CdI2-type MgI2 [P-3m1], 2D sheet, 1L nanosheet by LDA (VWN) -> effective mass of electrons 0.39 m_0
MgZn3SnSiO8 [R3m] by r2SCAN -> effective mass of electrons 0.29 m_0
β-GaS, 2D sheet, N = 2 layers by LDA (remark: doubtful) -> effective mass of electrons 0.20 m_0
2H-MoTe2 by LDA (VWN) -> effective mass of electrons 0.48 m_0